Simulation summary

otherwise clean silicon(001)-2×1, strained by +1.5% in-plane, reaction H* + H* → H2(g) (recombinative desorption) at neighbouring atoms of two dimers in one row (Si-H and Si-H), 2.44 nm² cell
functional: transition-state theory on rev-vdW-DF2//r2SCAN+rVV10
remark: r2SCAN+rVV10 missed its lab check on barriers; a bare dimer is flat rather than buckled in some state; on this stretched face a flat dimer may be lower
log10 of k in 1/s for the activated step at a temperature of 400 °C: -0.8
log10 of k in 1/s for the activated step at a temperature of 600 °C: 2.6
log10 of k in 1/s for the activated step at a temperature of 800 °C: 4.7
log10 of k in 1/s for the activated step at a temperature of 1000 °C: 6.2

α-cristobalite SiO2(101) with single silanols (one OH per surface Si) at 4.9 per nm², reaction O-HfCl2(OH)* + H2O → O-HfCl(OH)2* + HCl (co-reactant's ligand exchange; following O-H* + HfCl4 → O-HfCl3* + HCl and then O-HfCl3* + H2O → O-HfCl2(OH)* + HCl; the grafted Hf is bonded to one O and one OH of the surface), 1.63 nm² cell
functional: transition-state theory on HSE06-D3(BJ)//r2SCAN+rVV10
remark: r2SCAN+rVV10 missed its lab check on barriers; the products lie above the transition state
log10 of the surface reaction rate constant in s⁻¹, starting from the adsorbed state, at 300 °C: 5.7
log10 of the surface reaction rate constant in s⁻¹, starting from the adsorbed state, at 400 °C: 7.0